First-principles data

[PBEsol ΔSCF on r2SCAN+rVV10 geometries] pristine (010) facet of Pnma NiSi (smallest lattice constant b), surface Si atom (bonded to 4 Ni and Si, and to C and Ni of the adsorbate; level with the adsorbate-free surface's top heavy atom) beside intact adsorbed Ni(CO)4, coverage 0.89 per nm² (remark: its lab check passed, but had no case like this; the thin slab distorts; the surface is metastable, as it has a lower form; partly dissociated, with a bond stretched by over 18%; at best metastable, as a reacted form is lower): Si 2p3/2 binding energy (referenced to the Fermi level, calibrated to one measured line) = 99.95 eV, Si 2p3/2 binding energy shift relative to the substrate peak = 0.19 eV
[r2SCAN ΔSCF on r2SCAN+rVV10 geometries] a-Si3N4 carrying 4.3 F and 4.3 NH per square nanometre, surface Si atom (bonded to 4 N, and to N of the adsorbate; 1.5 Å below the adsorbate-free surface's top heavy atom) beside intact adsorbed HNMe2, coverage 0.86 per nm² (remark: its lab check passed, but had no case like this; one small patch, and a learned potential made the glass; the surface is metastable, as it has a lower form): EB(Si 2p3/2) (adsorbate-free surface E_vac = 0, calibrated to one experimental line) = 107.05 eV, Si 2p3/2 binding energy shift relative to the substrate peak = 0.04 eV, initial-state Si 2p3/2 chemical shift referenced to the substrate signal = 0.06 eV, core-hole screening contribution to the Si 2p3/2 BE shift relative to the substrate signal = -0.02 eV
[HSE06 ΔSCF on r2SCAN+rVV10 geometries] Cl-terminated Si(100)-(2×1) (one Cl per dimer atom), surface Si atom (bonded to 3 Si, and to O of the adsorbate; 1.8 Å below the adsorbate-free surface's top heavy atom) beside reacted Ti(OMe)4 (turned into C4H12ClO4Ti (with Cl from the slab, on Si)), coverage 0.85 per nm² (remark: its lab check passed, but had no case like this; other products may be lower): EB(Si 2p3/2) (adsorbate-free surface E_vac = 0, calibrated to one experimental line) = 106.10 eV, Si 2p3/2 binding energy shift relative to the substrate peak = 1.03 eV